DFT results

The (112̄0) surface of rhombohedral MgCdHg₃S₅ in R3m, No. 160 (thickness t = 6.2 Å) was studied in PBEsol+D3, where its theoretical energy gap equals 1.67 eV. Within MS1, the (100) surface of tetragonal AgBiSTe in P4/nmm, No. 129 (thickness t = 11.7 Å) is found to have a theoretical energy gap of 0.00 eV. Within HSE, the (010) surface of monoclinic SrZn₂F₆ in C2/m, No. 12 (thickness t = 4.0 Å) is found to have a theoretical energy gap of 6.82 eV. Within HISS, Ga2TeS in C2/m is found to have a theoretical energy gap of 1.70 eV. Within optPBE-vdW, the (110) surface of cubic MnAu₂Zn in Fm3̄m, No. 225 (thickness t = 8.9 Å) is found to have a theoretical energy gap of 0.00 eV. tetragonal LuScCu₂O₂Se₂ in P4mm, No. 99 was studied in HSE, where its theoretical energy gap equals 2.31 eV. The (100) surface of tetragonal AuAgIn in I4mm, No. 107 (thickness t = 10.7 Å) was studied in r²SCAN, where its theoretical energy gap equals 0.00 eV. SrFeRhP2 in I-4m2 was studied in HSE, where its theoretical energy gap equals 0.00 eV.